{"compound": "Tb2FeGe4", "space_group": "Cmcm", "method": "GGA-PBE", "formation energy [eV/atom]": -0.52}